Within DD-PBE0 on HSE06 geometries, a H–H defect pair (H_i–H_i) in baddeleyite (zirconium dioxide) (charge -1, spin 1/2, about C1 symmetry, nucleus: Zr with 7 O at 2.04 to 2.31 Å, 4.01 Å from the atom with the most spin) (remark: not checked against measurements; this charge is never the stable one) is found to have a C_Q(⁹¹Zr) of -27.1 MHz.